{"compound": "spinel Ni3S4", "method": "r²SCAN", "current spin polarisation (positive for majority spin) [%]": 65, "ħω_p (minimum over directions) [eV]": 2.89, "largest principal plasma frequency [eV]": 2.89, "resistivity–MFP product [10⁻¹⁶ Ω m²]": 22.8, "ρλ along the best axis [10⁻¹⁶ Ω m²]": 22.8, "ρ × λ (worst-case axis) [10⁻¹⁶ Ω m²]": 22.8}
{"compound": "Na2MgGeTe4", "space_group": "C2, monoclinic", "method": "r²SCAN+rVV10", "calculated direct gap Eg^dir [eV]": 1.18}
{"compound": "Sc3Zr2N4", "space_group": "P-3m1, trigonal", "method": "r²SCAN, from the optical spectrum", "intraband plasma frequency [eV]": 3.09}
{"compound": "ordered Ag2Te0.5S2.5", "space_group": "I4/m, tetragonal", "method": "HSE", "net magnetic moment μ [μ_B/atom]": 0.00}
{"compound": "ordered CuAlTe0.5Se1.5", "space_group": "C2, monoclinic", "method": "r²SCANh", "calculated energy band gap [eV]": 2.07}
{"compound": "Ca3MgSe4", "space_group": "P4/mmm, tetragonal", "method": "HSE", "calculated direct gap Eg^dir [eV]": 2.94}
{"compound": "CsUNbO6", "space_group": "P2_1/c, monoclinic", "system": "(100)-oriented surface", "method": "r²SCAN", "surface energy [J/m^2]": 0.24}
{"compound": "Nb8TlC4", "space_group": "C2/m, monoclinic", "method": "r²SCAN", "cell volume per atom [Å3/atom]": 14.6}
{"compound": "Sr2N", "space_group": "R-3m, rhombohedral", "method": "r²SCAN+rVV10", "net magnetic moment μ [μ_B/atom]": 0.00}
{"compound": "Mn2TiO4", "space_group": "P4_322, tetragonal", "experiment": "density 4.49 g/cm³ (α, slowly cooled)", "method": "r²SCAN", "D_calc [g/cc]": 4.59, "energy above the lowest-energy combination of other phases [meV per atom]": 8, "cohesive energy per atom [eV per atom]": 5.77}
{"compound": "Zn2CoV2O8", "space_group": "Cmce, orthorhombic", "method": "HSE06, on the structure from r²SCAN+U", "ε_inf": 4.38}
{"compound": "SrIr2GaSi", "space_group": "P4/nmm", "method": "r²SCAN", "heat of formation [eV per atom]": -0.83}
{"compound": "NaZr3Te6", "space_group": "P-31m, trigonal", "system": "(0001)-oriented surface", "method": "r²SCAN", "E_vac − EF [eV]": 3.07}
{"compound": "PbSb2O6-type CaSb2O6", "method": "Boltzmann equation in r²SCAN", "off-diagonal share of the lattice thermal conductivity at 300 K from r2SCAN Boltzmann transport [%]": 1.65, "κL,max/κL,min at 300 K (r2SCAN, BTE)": 2.72, "smallest principal value of the lattice thermal conductivity tensor at 300 K calculated with the r²SCAN functional [W m-1 K-1]": 6.12, "average phonon linewidth-to-frequency ratio at 300 K from the Boltzmann transport equation with r2SCAN [%]": 0.85, "mean κ_lat at T = 300 K obtained by solving the phonon Boltzmann equation with r2SCAN force constants [W m-1 K-1]": 13.15}
{"compound": "CdPbGeAsP", "space_group": "P1, triclinic", "system": "(1-10)-oriented surface", "method": "r²SCAN", "remark": "perhaps lowered by a distortion", "surface energy [J/m^2]": 0.48}
{"compound": "Rb3In2Bi3", "space_group": "Cmcm, orthorhombic", "method": "r²SCAN+rVV10", "heat of formation [eV per atom]": -0.43}